Simulation summary

| Crystal | Symmetry | Method | Remark | Formation energy referenced to the C2 phases of Ga₅N₃As₂ and Al₅N₃As₂ [meV atom⁻¹] |
|---|---|---|---|---|
| Al₃Ga₂N₃As₂ | No. 5 | LDA | doubtful: it includes the strain energy of another functional's geometry | 40.36 |